Simulation summary

When monoclinic ordered MgS0.75Te0.25 (Pm) (uniaxial strain ∥ [010]: +0.75%) is calculated with SCAN, the calculated minimum direct energy gap is 2.728 eV.